Simulation summary

CaB2C2 in No. 140 was studied in r2SCAN, where its electron-phonon coupling λ with 0.05 holes per atom in r2SCAN equals 0.841, its logarithmic mean energy of the phonons that couple with 0.05 holes per atom in r2SCAN equals 59.0 meV, its superconducting temperature by anisotropic theory with 0.05 holes per atom in r2SCAN equals 74.3 K and its superconducting temperature with 0.05 holes per atom in r2SCAN equals 34.4 K. Hg2PbSiP4 in No. 82 was studied in r2SCAN, where its electron-phonon coupling λ with 0.05 holes per atom in r2SCAN equals 0.353, its logarithmic mean energy of the phonons that couple with 0.05 holes per atom in r2SCAN equals 13.2 meV, its superconducting temperature by anisotropic theory with 0.05 holes per atom in r2SCAN equals 0.2 K and its superconducting temperature with 0.05 holes per atom in r2SCAN equals 0.2 K. Within r2SCAN, Ag2HgSiTe4 in No. 121 is found to have an electron-phonon coupling λ with 0.05 holes per atom in r2SCAN of 0.335, a logarithmic mean energy of the phonons that couple with 0.05 holes per atom in r2SCAN of 6.0 meV, a superconducting temperature by anisotropic theory with 0.05 holes per atom in r2SCAN of 0.0 K and a superconducting temperature with 0.05 holes per atom in r2SCAN of 0.0 K. Cu2CdIn2Se5 in No. 8 was studied in r2SCAN, where its electron-phonon coupling λ with 0.05 holes per atom in r2SCAN equals 0.133, its logarithmic mean energy of the phonons that couple with 0.05 holes per atom in r2SCAN equals 8.7 meV, its superconducting temperature by anisotropic theory with 0.05 holes per atom in r2SCAN equals 0.0 K and its superconducting temperature with 0.05 holes per atom in r2SCAN equals 0.0 K. Cu2CdSnTe3S in No. 8 was studied in r2SCAN, where its electron-phonon coupling λ with 0.05 holes per atom in r2SCAN equals 0.154, its logarithmic mean energy of the phonons that couple with 0.05 holes per atom in r2SCAN equals 8.9 meV, its superconducting temperature by anisotropic theory with 0.05 holes per atom in r2SCAN equals 0.0 K and its superconducting temperature with 0.05 holes per atom in r2SCAN equals 0.0 K. Within r2SCAN, Ba2Cu2ZrSe5 in No. 12 is found to have an electron-phonon coupling λ with 0.05 holes per atom in r2SCAN of 0.236, a logarithmic mean energy of the phonons that couple with 0.05 holes per atom in r2SCAN of 9.8 meV, a superconducting temperature by anisotropic theory with 0.05 holes per atom in r2SCAN of 0.0 K and a superconducting temperature with 0.05 holes per atom in r2SCAN of 0.0 K. Within r2SCAN, AlSiCN in No. 156 is found to have an electron-phonon coupling λ with 0.05 holes per atom in r2SCAN of 0.36, a logarithmic mean energy of the phonons that couple with 0.05 holes per atom in r2SCAN of 51.0 meV, a superconducting temperature by anisotropic theory with 0.05 holes per atom in r2SCAN of 1.6 K and a superconducting temperature with 0.05 holes per atom in r2SCAN of 1.0 K. Within r2SCAN, InSbTe3 in No. 160 is found to have an electron-phonon coupling λ with 0.05 holes per atom in r2SCAN of 0.307, a logarithmic mean energy of the phonons that couple with 0.05 holes per atom in r2SCAN of 6.3 meV, a superconducting temperature by anisotropic theory with 0.05 holes per atom in r2SCAN of 0.0 K and a superconducting temperature with 0.05 holes per atom in r2SCAN of 0.0 K. CdSiAsP in I212121 was studied in r2SCAN, where its electron-phonon coupling λ with 0.05 holes per atom in r2SCAN equals 0.359, its logarithmic mean energy of the phonons that couple with 0.05 holes per atom in r2SCAN equals 17.6 meV, its superconducting temperature by anisotropic theory with 0.05 holes per atom in r2SCAN equals 0.4 K and its superconducting temperature with 0.05 holes per atom in r2SCAN equals 0.3 K. Ag2HgGeTe2Se2 in No. 5 was studied in r2SCAN, where its electron-phonon coupling λ with 0.05 holes per atom in r2SCAN equals 0.473, its logarithmic mean energy of the phonons that couple with 0.05 holes per atom in r2SCAN equals 4.4 meV, its superconducting temperature by anisotropic theory with 0.05 holes per atom in r2SCAN equals 0.4 K and its superconducting temperature with 0.05 holes per atom in r2SCAN equals 0.4 K. BaSn2P2 in R-3m was studied in r2SCAN, where its electron-phonon coupling λ with 0.05 holes per atom in r2SCAN equals 0.142, its logarithmic mean energy of the phonons that couple with 0.05 holes per atom in r2SCAN equals 14.6 meV, its superconducting temperature by anisotropic theory with 0.05 holes per atom in r2SCAN equals 0.0 K and its superconducting temperature with 0.05 holes per atom in r2SCAN equals 0.0 K. Within r2SCAN, orthorhombic SnSe in No. 62 is found to have an electron-phonon coupling λ with 0.05 holes per atom in r2SCAN of 1.162, a logarithmic mean energy of the phonons that couple with 0.05 holes per atom in r2SCAN of 6.9 meV, a superconducting temperature by anisotropic theory with 0.05 holes per atom in r2SCAN of 8.3 K and a superconducting temperature with 0.05 holes per atom in r2SCAN of 7.1 K.